DFT results

Compound	Space group	Theory	Remark	Result
Mg2Pb5S5Se2	Cm	PET-OMat-S (machine-learned potential)	-	VRH shear modulus G 25.97 GPa; isotropic Young's modulus in the Voigt–Reuss–Hill (VRH) scheme 65.68 GPa; νH 0.265; polycrystalline longitudinal elastic wave velocity vl 3.510 km/s; aggregate shear-wave velocity VS 1.986 km/s; θD^el 224.1 K
Mn₂Co₄GeSb	P4/mmm, no. 123	PET-OMat-S (machine-learned potential)	-	VRH shear modulus G 81.47 GPa; isotropic Young's modulus in the Voigt–Reuss–Hill (VRH) scheme 211.2 GPa; elastic modulus C11 299.0 GPa; elastic modulus C12 68.65 GPa; elastic modulus C13 143.8 GPa; elastic modulus C33 244.1 GPa
ordered Sr₀.₂₅Ba₀.₇₅Au	P3m1, no. 156	PET-OMAD-S (machine-learned potential)	-	VRH shear modulus G 6.11 GPa; isotropic Young's modulus in the Voigt–Reuss–Hill (VRH) scheme 16.81 GPa; elastic modulus C11 55.56 GPa; elastic modulus C12 36.48 GPa; elastic modulus C13 8.63 GPa; elastic modulus C33 22.31 GPa
Pt₅Cu	Amm2, no. 38	MEAM (force field)	-	VRH shear modulus G 65.24 GPa; isotropic Young's modulus in the Voigt–Reuss–Hill (VRH) scheme 180.2 GPa; relative energy vs. the Cmmm polymorph 36.79 meV/atom; νH 0.382; polycrystalline longitudinal elastic wave velocity vl 4.165 km/s; aggregate shear-wave velocity VS 1.823 km/s
ZrCoNiZn	F222, no. 22	PET-OMat-S (machine-learned potential)	doubtful: it relaxed to a cell whose proportions differ from the given one's by over 8%	VRH shear modulus G 36.76 GPa; isotropic Young's modulus in the Voigt–Reuss–Hill (VRH) scheme 101.5 GPa; νH 0.381; polycrystalline longitudinal elastic wave velocity vl 4.843 km/s; aggregate shear-wave velocity VS 2.127 km/s; θD^el 296.6 K
Mn₄Co₃Pd	P4/mmm, no. 123	GGA-PBEsol	-	VRH shear modulus G 98.33 GPa; isotropic Young's modulus in the Voigt–Reuss–Hill (VRH) scheme 253.1 GPa; elastic modulus C11 299.1 GPa; elastic modulus C12 145.2 GPa; elastic modulus C13 152.3 GPa; elastic modulus C33 286.7 GPa
TaNbMn	Imma, no. 74	SevenNet-l3i5 (machine-learned potential)	-	VRH shear modulus G 46.55 GPa; isotropic Young's modulus in the Voigt–Reuss–Hill (VRH) scheme 130.1 GPa; νH 0.397; polycrystalline longitudinal elastic wave velocity vl 4.912 km/s; aggregate shear-wave velocity VS 2.027 km/s; θD^el 270.6 K
HfCr₂N	Immm, no. 71	PET-OMat-S (machine-learned potential)	-	VRH shear modulus G 58.94 GPa; isotropic Young's modulus in the Voigt–Reuss–Hill (VRH) scheme 155.0 GPa; maximum zone-centre phonon frequency ω_max of the modelled cell 722.6 cm-1; relative energy E_rel (reference: Cmmm ordering) 105.4 meV/atom; νH 0.315; polycrystalline longitudinal elastic wave velocity vl 4.848 km/s
LaPdAs	I4₁md, no. 109	HSE	-	VRH shear modulus G 37.99 GPa; isotropic Young's modulus in the Voigt–Reuss–Hill (VRH) scheme 101.2 GPa; elastic modulus C11 159.6 GPa; elastic modulus C12 63.02 GPa; elastic modulus C13 68.74 GPa; elastic modulus C33 185.1 GPa
ZrPd	P4/nmm, no. 129	PET-MAD-S 1.6 (machine-learned potential)	-	VRH shear modulus G 36.44 GPa; isotropic Young's modulus in the Voigt–Reuss–Hill (VRH) scheme 97.00 GPa; elastic modulus C11 116.7 GPa; elastic modulus C12 87.19 GPa; elastic modulus C13 79.09 GPa; elastic modulus C33 137.9 GPa
Ir₃Ag₄Cu	P2/m, no. 10	SevenNet-0 (machine-learned potential)	-	VRH shear modulus G 30.98 GPa; isotropic Young's modulus in the Voigt–Reuss–Hill (VRH) scheme 87.28 GPa; νH 0.409; polycrystalline longitudinal elastic wave velocity vl 3.792 km/s; aggregate shear-wave velocity VS 1.491 km/s; θD^el 199.8 K
Pb₃STe₂	P-3m1, no. 164	GGA-PBEsol	-	VRH shear modulus G 28.05 GPa; isotropic Young's modulus in the Voigt–Reuss–Hill (VRH) scheme 70.64 GPa; νH 0.259; polycrystalline longitudinal elastic wave velocity vl 3.243 km/s; aggregate shear-wave velocity VS 1.849 km/s
ZrFeC2	P4/nmm	r²SCAN	-	VRH shear modulus G 129.7 GPa; isotropic Young's modulus in the Voigt–Reuss–Hill (VRH) scheme 334.8 GPa; elastic modulus C11 434.7 GPa; elastic modulus C12 167.6 GPa; elastic modulus C13 170.6 GPa; elastic modulus C33 518.4 GPa
ordered RbTa₀.₇₅Nb₀.₂₅O₃	Im-3m, no. 229	SevenNet-0 (machine-learned potential)	-	VRH shear modulus G 115.6 GPa; isotropic Young's modulus in the Voigt–Reuss–Hill (VRH) scheme 286.1 GPa; elastic modulus C11 382.0 GPa; elastic modulus C12 81.37 GPa; elastic modulus C44 96.86 GPa; νH 0.237
Hg₆S₅Te	R3, no. 146	Stillinger-Weber (force field)	-	VRH shear modulus G 21.97 GPa; isotropic Young's modulus in the Voigt–Reuss–Hill (VRH) scheme 59.08 GPa; elastic modulus C11 94.42 GPa; elastic modulus C12 50.10 GPa; elastic modulus C13 45.41 GPa; elastic modulus C33 98.70 GPa
Mg3GaN3	P63/mmc	GGA-PBEsol	-	VRH shear modulus G 29.44 GPa; isotropic Young's modulus in the Voigt–Reuss–Hill (VRH) scheme 80.23 GPa; elastic modulus C11 142.5 GPa; elastic modulus C12 79.97 GPa; elastic modulus C13 51.65 GPa
ordered Hf₀.₂₅Zr₀.₇₅Sb₀.₅As₀.₅	P3m1, no. 156	r²SCAN	-	VRH shear modulus G 64.88 GPa; isotropic Young's modulus in the Voigt–Reuss–Hill (VRH) scheme 163.8 GPa; elastic modulus C11 169.2 GPa; elastic modulus C12 76.19 GPa; elastic modulus C13 89.58 GPa; elastic modulus C33 188.5 GPa
Hg₂MgTe₃	I4/mmm, no. 139	MACE-MPA-0 (machine-learned potential)	-	VRH shear modulus G 11.41 GPa; isotropic Young's modulus in the Voigt–Reuss–Hill (VRH) scheme 28.90 GPa; elastic modulus C11 63.70 GPa; elastic modulus C12 35.79 GPa; elastic modulus C13 11.23 GPa; elastic modulus C33 12.68 GPa
Y₄PtGa₃	Imm2, no. 44	PET-MAD-S 1.6 (machine-learned potential)	-	VRH shear modulus G 32.67 GPa; isotropic Young's modulus in the Voigt–Reuss–Hill (VRH) scheme 84.87 GPa; νH 0.299; polycrystalline longitudinal elastic wave velocity vl 4.120 km/s; aggregate shear-wave velocity VS 2.206 km/s; θD^el 256.1 K
TaPt6Ge	P4/mmm	PET-MAD-S 1.6 (machine-learned potential)	-	VRH shear modulus G 66.83 GPa; isotropic Young's modulus in the Voigt–Reuss–Hill (VRH) scheme 179.1 GPa; elastic modulus C11 286.0 GPa; elastic modulus C12 143.4 GPa; elastic modulus C13 138.4 GPa; elastic modulus C33 265.4 GPa
PtAg₂Sn₄	C2/m, no. 12	PET-OMat-S (machine-learned potential)	-	VRH shear modulus G 20.83 GPa; isotropic Young's modulus in the Voigt–Reuss–Hill (VRH) scheme 56.55 GPa; νH 0.358; polycrystalline longitudinal elastic wave velocity vl 3.223 km/s; aggregate shear-wave velocity VS 1.518 km/s; θD^el 178.2 K
Y₃IrZn₂	P4/mmm, no. 123	MACE-MPA-0 (machine-learned potential)	-	VRH shear modulus G 35.81 GPa; isotropic Young's modulus in the Voigt–Reuss–Hill (VRH) scheme 92.61 GPa; elastic modulus C11 120.5 GPa; elastic modulus C12 66.63 GPa; elastic modulus C13 55.06 GPa; elastic modulus C33 89.22 GPa
UGeS	I4/mmm, no. 139	HSE	doubtful	VRH shear modulus G 72.34 GPa; isotropic Young's modulus in the Voigt–Reuss–Hill (VRH) scheme 177.9 GPa; elastic modulus C11 206.1 GPa; elastic modulus C12 73.13 GPa; elastic modulus C13 58.38 GPa; elastic modulus C33 195.8 GPa
CdPo	F-43m, no. 216	PET-MAD-S 1.6 (machine-learned potential)	-	VRH shear modulus G 10.94 GPa; isotropic Young's modulus in the Voigt–Reuss–Hill (VRH) scheme 29.88 GPa; elastic modulus C11 45.12 GPa; elastic modulus C12 32.89 GPa; elastic modulus C44 16.16 GPa; νH 0.365